Crystal  Case  Method  Remark  Result
aqueous cleavage of the Si-P bond of SiH2(OH)-PH2 (a cluster model of phosphorus-doped silicon) by OH⁻  with 3 extra explicit water molecules and 1 M etchant, via an associative route  ωB97M-V/C-PCM//B3LYP-D4  this method missed its lab check; the change with temperature is unreliable  log10 of the reaction rate per bond in 1/s from the Eyring equation at 80 °C with 1 M etchant 4.6
Si–Si bond cleavage in the SiGeSn cluster model Si(SiH3)(SnH3)(OH)-SiH3 by HF2⁻ in aqueous solution  with 3 extra explicit water molecules and 1 M etchant, via an associative route  PBE0-D3(BJ)/SMD//B3LYP-D4  this method missed its lab check; the change with temperature is unreliable; B3LYP-D4 and ωB97M-V disagree, so the saddle may be misplaced  log10 of the reaction rate per bond in 1/s from the Eyring equation at 80 °C with 1 M etchant -2.7
aqueous-phase reaction of HF plus H3O⁺ with the titanium silicate model cluster Ti(OH)3–OSi(OH)3 that breaks the Ti–O bond  3 extra explicit H2O, [preassociated etchant] = 1 M, via initial coordination of the entering group to the metal  ωB97M-V/C-PCM//B3LYP-D4  this method missed its lab check; the change with temperature is unreliable; the metal has fewer neighbors than in many solids, so may react far more easily than its film; the metal may hold too few waters; ωB97M-V's barriers on metals are below measured ones; forms with a further bridge, which can be much lower, were left out  log10 of the per-bond transition state theory rate in s⁻¹ at 80 °C with 1 M preformed etchant complex 7.5
wet-etch step in which aqueous H2PO4⁻ breaks the Si-O bond of the SiO2 cluster model Si(OSiH3)(OH)2-OSiH3  with 3 extra explicit water molecules and 1 M etchant, via an associative route  ωB97M-V/C-PCM//B3LYP-D4  this method missed its lab check; the change with temperature is unreliable  log10 of the reaction rate per bond in 1/s from the Eyring equation at 80 °C with 1 M etchant 3.6; log10 of the reaction rate per bond in 1/s from the Eyring equation at 160 °C with 1 M etchant 3.3
water-induced Si–Sn bond scission in aqueous SiH3-SnH3 (a molecular model of SiGeSn)  pure water, 3 explicit water molecules added, direct reaction, no adduct formed  ωB97M-V/C-PCM//B3LYP-D4  this method missed its lab check; the change with temperature is unreliable  log10 of the Eyring rate constant per bond (s⁻¹) in pure water at 80 °C 0.3; log10 of the Eyring rate constant per bond (s⁻¹) in pure water at 160 °C 1.5
aqueous cleavage of the Si-O bond of Si(OH)2(O⁻)-OSiH3 (a cluster model of SiO2 in an alkali) by HF2⁻  with 3 extra explicit water molecules and 1 M etchant, via an associative route  LC-ωPBE-D3(BJ)/SMD//B3LYP-D4  this method missed its lab check; the change with temperature is unreliable; continuum solvation is poor at so high a charge  log10 of the reaction rate per bond in 1/s from the Eyring equation at 80 °C with 1 M etchant 3.2
water-induced Si–O bond scission in aqueous Si(OSiH3)2Cl-OSiH3 (a molecular model of SiO2)  associative pathway in pure water, 3 extra explicit H2O  ωB97M-V/C-PCM//B3LYP-D4  this method missed its lab check; the change with temperature is unreliable  log10 of the Eyring rate constant per bond (s⁻¹) in pure water at 80 °C 0.2; log10 of the Eyring rate constant per bond (s⁻¹) in pure water at 160 °C 0.7
oxidation of the Si–Si bond in the silicon cluster model Si(SiH3)2(OH)-SiH3 by ClO⁻ in aqueous solution  multistep oxidation in 1 M etchant with 3 extra explicit solvent waters  r2SCAN-D4/SMD//B3LYP-D4  this method missed its lab check; the change with temperature is unreliable  log10 of the reaction rate per bond in 1/s from the Eyring equation at 80 °C with 1 M etchant 5.8
the aqueous cleavage of the Ge-S bond of Ge(OH)3-SGeH3 (a cluster model of sulfur-passivated germanium) by HF with H3O⁺  3 further explicit waters, etchant at 1 mol/L, its parts already together, associative path  PBE0-D3(BJ)/SMD//B3LYP-D4  this method missed its lab check; the change with temperature is unreliable  log10 of the per-bond transition state theory rate in s⁻¹ at 80 °C with 1 M preformed etchant complex 1.3
the aqueous cleavage of the Si-Ge bond of SiH2(GeH3)-GeH3 (a cluster model of SiGe) by acid hydrolysis with H3O⁺  3 further explicit waters, etchant at 1 mol/L, direct path with no adduct  LC-ωPBE-D3(BJ)/SMD//B3LYP-D4  this method missed its lab check; the change with temperature is unreliable; probably too high, as the hydronium must stay beside the bond; ωB97M-V's barriers for Ge and SiGe are far above those from measured etch rates  log10 of the reaction rate per bond in 1/s from the Eyring equation at 80 °C with 1 M etchant -15.0; log10 of the reaction rate per bond in 1/s from the Eyring equation at 160 °C with 1 M etchant -11.7
aqueous cleavage of the Si-O bond of SiH-O at a corner of the cage Si4O6, whose other corners bear H (a cluster model of hydrogen silsesquioxane) by F⁻  with 3 extra explicit water molecules and 1 M etchant, via an associative route  ωB97M-V/C-PCM//B3LYP-D4  this method missed its lab check; the change with temperature is unreliable; rough, as its top isn't a saddle  log10 of the reaction rate per bond in 1/s from the Eyring equation at 80 °C with 1 M etchant 4.4
aqueous hydrolysis of the silicon model compound SiH(SiH3)F-SiH3 at the Si-Si bond  associative pathway in pure water, 3 extra explicit H2O  DLPNO-CCSD(T)/CBS//B3LYP-D4 plus ωB97M-V/SMD solvation  this method missed its lab check; the change with temperature is unreliable  log10 of the Eyring rate constant per bond (s⁻¹) in pure water at 80 °C -4.4; log10 of the Eyring rate constant per bond (s⁻¹) in pure water at 160 °C -2.6
Si cluster model Si(SiH3)2F-H undergoing Si-H oxidation by aqueous HO2⁻  multistep oxidation in 1 M etchant with 3 extra explicit solvent waters  r2SCAN-D4/SMD//B3LYP-D4  this method missed its lab check; the change with temperature is unreliable  log10 of the reaction rate per bond in 1/s from the Eyring equation at 80 °C with 1 M etchant 9.1
H3PO4-assisted hydrolysis of the Si–N bond in SiH(NH2)2-NHSiH3 (a cluster model of H-rich nitride or polysilazane) in aqueous solution  with 3 extra explicit water molecules and 1 M etchant, via an associative route  ωB97M-V/C-PCM//B3LYP-D4  this method missed its lab check; the change with temperature is unreliable; probably overstates the barrier, as another protonated group would leave first; ωB97M-V's Si-N barriers are far below those from measured etch rates  log10 of the reaction rate per bond in 1/s from the Eyring equation at 80 °C with 1 M etchant 0.8; log10 of the reaction rate per bond in 1/s from the Eyring equation at 160 °C with 1 M etchant 3.0
reaction in water in which HO2⁻ oxidizes the Ge-H bond of GeH(SiH3)F-H (a molecular model of SiGe)  multistep oxidation in 1 M etchant with 3 extra explicit solvent waters  LC-ωPBE-D3(BJ)/SMD//B3LYP-D4  this method missed its lab check; the change with temperature is unreliable; ωB97M-V's barriers for Ge and SiGe are far above those from measured etch rates  log10 of the reaction rate per bond in 1/s from the Eyring equation at 80 °C with 1 M etchant -8.9
wet-etch step in which aqueous NH2O⁻ breaks the Si-O bond of the SiO2 cluster model Si(OSiH3)2F-OSiH3  with 3 extra explicit water molecules and 1 M etchant, via an associative route  ωB97M-V/C-PCM//B3LYP-D4  this method missed its lab check; the change with temperature is unreliable  log10 of the reaction rate per bond in 1/s from the Eyring equation at 80 °C with 1 M etchant 2.8
wet-etch step in which H3PO4 and H3O⁺ in water jointly break the Si-O bond of the SiO2 cluster model Si(OH)3-OSi(OH)3  3 additional explicit water molecules, 1 M preassociated etchant, associative pathway  LC-ωPBE-D3(BJ)/SMD//B3LYP-D4  this method missed its lab check; the change with temperature is unreliable  log10 of the per-bond transition state theory rate in s⁻¹ at 80 °C with 1 M preformed etchant complex 2.1; log10 of the per-bond transition state theory rate in s⁻¹ at 160 °C with 1 M preformed etchant complex 1.9
the aqueous cleavage of the Si-O bond of Si(C2H5)(OH)2-OSiH3 (a cluster model of a low-k film or a silane's monolayer) by HF2⁻  3 further explicit waters, etchant at 1 mol/L, associative path  ωB97M-V/C-PCM//B3LYP-D4  this method missed its lab check; the change with temperature is unreliable; a lower path may exist  log10 of the reaction rate per bond in 1/s from the Eyring equation at 80 °C with 1 M etchant 1.7
wet-etch step in which aqueous OH⁻ breaks the Si-Ge bond of the SiGe cluster model SiH(GeH3)(SiH3)-GeH3  explicit solvation by 3 extra waters, 1 molar etchant, direct channel, not via an adduct  r2SCAN-D4/SMD//B3LYP-D4  this method missed its lab check; the change with temperature is unreliable; ωB97M-V's barriers for Ge and SiGe are far above those from measured etch rates  log10 of the reaction rate per bond in 1/s from the Eyring equation at 80 °C with 1 M etchant 1.5
aqueous cleavage of the Si-Si bond of SiH2-SiH2 in the ring SiH2(SiH2)3 (a cluster model of amorphous silicon) by water  pure water, 3 explicit water molecules added, direct reaction, no adduct formed  r2SCAN-D4/SMD//B3LYP-D4  this method missed its lab check; the change with temperature is unreliable  log10 of the Eyring rate constant per bond (s⁻¹) in pure water at 80 °C -1.5; log10 of the Eyring rate constant per bond (s⁻¹) in pure water at 160 °C -0.1
Si–F bond scission via acid hydrolysis with H3O⁺(aq) in the post-halogen-etch silicon model cluster Si(SiH3)3–F  explicit solvation by 3 extra waters, 1 molar etchant, direct channel, not via an adduct  ωB97M-V/C-PCM//B3LYP-D4  this method missed its lab check; the change with temperature is unreliable; a structure keeps a stray imaginary mode; rough, as its top isn't a saddle; probably too high, as the hydronium must stay beside the bond  log10 of the reaction rate per bond in 1/s from the Eyring equation at 80 °C with 1 M etchant -4.4; log10 of the reaction rate per bond in 1/s from the Eyring equation at 160 °C with 1 M etchant -2.9
aqueous Sc(OH)2(H2O)-NHSc(OH)2(H2O) + HCl reaction (Sc–N cleavage, ScN cluster model)  3 extra explicit H2O, [preassociated etchant] = 1 M, via initial coordination of the entering group to the metal  PBE0-D3(BJ)/SMD//B3LYP-D4  this method missed its lab check; the change with temperature is unreliable; the metal has fewer neighbors than in many solids, so may react far more easily than its film; the metal may hold too few waters; ωB97M-V's barriers on metals are below measured ones; forms with a further bridge, which can be much lower, were left out  log10 of the per-bond transition state theory rate in s⁻¹ at 80 °C with 1 M preformed etchant complex 4.5
aqueous-phase Si–F bond scission by water, assisted by HF, in a Si(OSiH3)3–F cluster representing fluorinated SiO2  with 3 extra explicit water molecules and 1 M etchant, via an associative route  PBE0-D3(BJ)/SMD//B3LYP-D4  this method missed its lab check; the change with temperature is unreliable  log10 of the reaction rate per bond in 1/s from the Eyring equation at 80 °C with 1 M etchant -1.4
Ti–N bond cleavage in Ti(OH)3-NHTi(OH)3 (a cluster model of an oxidized titanium nitride surface) by HF in aqueous solution  1 M etchant, 3 more waters treated explicitly, bond from the metal to the incoming group forms first  ωB97M-V/C-PCM//B3LYP-D4  this method missed its lab check; the change with temperature is unreliable; the metal has fewer neighbors than in many solids, so may react far more easily than its film; the metal may hold too few waters; ωB97M-V's barriers on metals are below measured ones; forms with a further bridge, which can be much lower, were left out  log10 of the reaction rate per bond in 1/s from the Eyring equation at 80 °C with 1 M etchant 11.1
aqueous-phase rupture of the Ge–Si linkage in GeH2(SiH3)-SiH3, a cluster mimicking SiGe, by HF2⁻ in the presence of NH4⁺  3 extra explicit H2O, [preassociated etchant] = 1 M, direct route, no adduct  PBE0-D3(BJ)/SMD//B3LYP-D4  this method missed its lab check; the change with temperature is unreliable; ωB97M-V's barriers for Ge and SiGe are far above those from measured etch rates  log10 of the per-bond transition state theory rate in s⁻¹ at 80 °C with 1 M preformed etchant complex -13.0
the aqueous cleavage of the Si-N bond of Si(NH2)2F-NHSiH3 (a cluster model of silicon nitride) by water  1 further explicit water, in pure water, associative path  DLPNO-CCSD(T)/CBS//B3LYP-D4 plus ωB97M-V/SMD solvation  this method missed its lab check; the change with temperature is unreliable; ωB97M-V's Si-N barriers are far below those from measured etch rates  log10 of the Eyring rate constant per bond (s⁻¹) in pure water at 80 °C -1.0; log10 of the Eyring rate constant per bond (s⁻¹) in pure water at 160 °C 0.0
the aqueous cleavage of the Ge-Ge bond of Ge(GeH3)(OH)2-GeH3 (a cluster model of germanium) by HCl  3 further explicit waters, etchant at 1 mol/L, its parts already together, direct path with no adduct  r2SCAN-D4/SMD//B3LYP-D4  this method missed its lab check; the change with temperature is unreliable; ωB97M-V's barriers for Ge and SiGe are far above those from measured etch rates  log10 of the per-bond transition state theory rate in s⁻¹ at 80 °C with 1 M preformed etchant complex -7.0
SiH(GeH3)(SiH3)-GeH3 + H2O2 reaction in water (Si–Ge bond oxidation, cluster model of SiGe)  multistep oxidation in 1 M etchant with 3 extra explicit solvent waters  r2SCAN-D4/SMD//B3LYP-D4  this method missed its lab check; the change with temperature is unreliable; ωB97M-V's barriers for Ge and SiGe are far above those from measured etch rates  log10 of the reaction rate per bond in 1/s from the Eyring equation at 80 °C with 1 M etchant -3.2
Si-Si bond cleavage in Si(SiH3)2(OH)-SiH3 (a cluster model of silicon) by HF in aqueous solution  with 3 extra explicit water molecules and 1 M etchant, via an associative route  LC-ωPBE-D3(BJ)/SMD//B3LYP-D4  this method missed its lab check; the change with temperature is unreliable  log10 of the reaction rate per bond in 1/s from the Eyring equation at 80 °C with 1 M etchant -4.8
Si–O bond scission in aqueous Si(OSiH3)2(OH)-OSiH3, a molecular model of SiO2, by H2O with the aid of H3PO4  with 3 extra explicit water molecules and 1 M etchant, via an associative route  LC-ωPBE-D3(BJ)/SMD//B3LYP-D4  this method missed its lab check; the change with temperature is unreliable  log10 of the reaction rate per bond in 1/s from the Eyring equation at 80 °C with 1 M etchant 1.2; log10 of the reaction rate per bond in 1/s from the Eyring equation at 160 °C with 1 M etchant 1.2
acid hydrolysis reaction of Si(OH)3-OTi(OH)3 with H3O⁺ (aqueous Si–O cleavage, Ti silicate cluster model)  with 3 extra explicit water molecules and 1 M etchant, via an associative route  r2SCAN-D4/SMD//B3LYP-D4  this method missed its lab check; the change with temperature is unreliable; the metal has fewer neighbors than in many solids, so may react far more easily than its film; the metal may hold too few waters; forms with a further bridge, which can be much lower, were left out  log10 of the reaction rate per bond in 1/s from the Eyring equation at 80 °C with 1 M etchant 1.3; log10 of the reaction rate per bond in 1/s from the Eyring equation at 160 °C with 1 M etchant 1.2
Si-N bond-breaking reaction in wet etching of silicon nitride (modeled as a Si(NH2)3-NH2 cluster) by aqueous OH⁻ with N(CH3)4⁺  3 additional explicit water molecules, 1 M preassociated etchant, associative pathway  LC-ωPBE-D3(BJ)/SMD//B3LYP-D4  this method missed its lab check; the change with temperature is unreliable; ωB97M-V's Si-N barriers are far below those from measured etch rates  log10 of the per-bond transition state theory rate in s⁻¹ at 80 °C with 1 M preformed etchant complex 0.8